DFT results

unsupported (11-20) slab of corundum-type α-Ga2O3 (space group R-3c) containing 6 cation layers, indexed with a = 5.0 Å, b = 5.0 Å, c = 13.4 Å, coverage of 2 H2O per 39 Å² on each surface | one-shot HSE06 on r²SCAN+rVV10 orbitals and geometries (remark: the same calculation in r2SCAN+rVV10 missed its lab check) | surface energy (mean of both faces, relative to the crystal and free H2O at 0 K): 0.28 J/m² | energy change from the bare film (per H2O taken up, negative if favorable): -1.381 eV
free-standing (-101) slab of monoclinic (P21/c) ZrO2 with 8 cation layers, -1.5% in-plane biaxial strain, unpassivated | one-shot HSE06 on r²SCAN+rVV10 orbitals and geometries (remark: not checked against measurements) | surface energy (mean of both faces, relative to the equally strained crystal): 1.34 J/m² | energy relative to the bulk monoclinic (P21/c) phase without strain: 367.2 meV per cation | energy of the equally strained crystal that it was cut from relative to the bulk monoclinic (P21/c) phase without strain: 8.0 meV per cation
a free-standing (100) film of 6 cation layers cut from monoclinic (P21/c) Hf0.5Zr0.5O2, Hf and Zr in alternate planes, with 2 × (O replaced by NH) on each face per 27 Å² cell | r²SCAN+rVV10 (remark: not checked against measurements) | surface energy (mean of both faces, relative to the crystal and free NH3 and H2O at 0 K): 3.08 J/m² | energy relative to the bulk monoclinic (P21/c) phase and free NH3 and H2O at 0 K: 877.9 meV per cation | energy change from the bare film (per O replaced by NH, taking up NH3 and giving off H2O, negative if favorable): 0.866 eV
free-standing (100) slab of polar orthorhombic (Pca21) HfO2 with 6 cation layers, polar axis ∥ c, biaxial strain ε = +1.5%, uncapped | LDA on r²SCAN+rVV10 geometries (remark: not checked against measurements; it may have no barrier to the lower form; only metastable) | surface energy (mean of both faces, relative to the equally strained crystal): 1.90 J/m² | energy relative to the bulk monoclinic (P21/c) phase without strain: 602.7 meV per cation | magnitude of the difference between its faces' vacuum levels: 0.00 eV